DFT results

[r2SCAN meta-GGA] IrPtRhTi [Pmmm], +3% [100] uniaxial strain: longest Pt–X distance (X = first-shell neighbor) = 2.755 angstrom, mean transverse normal strain = -0.895 %